First-principles data

Crystal, Symmetry, Case, Method, Result, experiment
Pb2SeS, R-3m, "temperature: 600, bands: hse06, doping: 20", "Boltzmann transport in two models of scattering (r2SCAN's bands fitted to HSE06's, with spin-orbit coupling)", two-signed Seebeck coefficient at 600 K -8 uV/K, -
Zn2ScSbO6, R3, temperature: 300, HSE06, HSE06 κph(300 K) along the crystallographic c axis from the Peierls–Boltzmann equation 4.56 W/mK, -
BiZrRuO₆, #149, temperature: 300, PBEsol, "four-phonon scattering fraction for heat-carrying phonons at 300 K (BTE, PBEsol) 10.4 %; mean free path at which the normalised cumulative κph reaches 0.5 at 300 K in PBEsol BTE calculations 22.5 nm", -
KSrCu₂Te₄, #107, -, r2SCAN+rVV10, volume per atom 27.5 Å3/atom, -
Li₂B₂S₅, #63, -, r2SCAN+rVV10, shear modulus of elasticity 10 GPa; modulus of elasticity 27 GPa, -
ZrSnO₄, #65, -, r2SCAN+rVV10, calculated density 6.10 g/cm3; formation energy with respect to competing phases 48 meV per atom; cohesive energy (E_coh) 6.30 eV per atom, -
MgP₂, #33, -, Boltzmann equation in the hybrid HSE06, "fractional contribution of the wave-like channel to κph at T = 300 K (BTE, HSE06 force constants) 0.87 %; κL,max/κL,min at 300 K (HSE06, BTE) 1.38; κL along the lowest-κ direction at 300 K (HSE06, BTE) 11.73 W/mK; phonon ⟨Γ/ω⟩ at 300 K (HSE06, BTE) 0.87 %; direction-averaged lattice thermal conductivity κ_lat at 300 K from the HSE06 phonon BTE 13.66 W/mK; average lattice thermal conductivity at 300 K for a grain size of 20 nm (HSE06) 3 W/mK", -
beta-V₂O₅, -, -, HSE06+D3, calculated band-gap energy 3.02 eV, V2O5 (Pmmn): band gap 2.23 eV